{"compound": "PdCaF4", "space_group": "I4/mcm, no. 140", "system": "Sr atom occupying a Ca lattice site, substituted fraction x = 1/4", "method": "r²SCAN+rVV10", "calculated largest spacing between adjacent energy levels near the Fermi level [eV]": 2.365, "calculated highest occupied to lowest unoccupied eigenvalue gap [eV]": 1.528}